Formula & Method & Remark & Common logarithm of the compensating charge per cubic centimetre \\
\hline
Cu$_{2}$O (dopant: Li, doping density: 10^17/cm³, growth: 920 °C at anion share 1) & HSE06 defect energies in mass-action equilibrium & - & 14.41 \\
35% CuI-alloyed CuBr:Li (N_Li = 10^17.9 cm⁻³, T$_{growth}$ = 230 °C, anion share = 1) & HSE (33% exact exchange) defect energies with mass action & an upper limit & 12 \\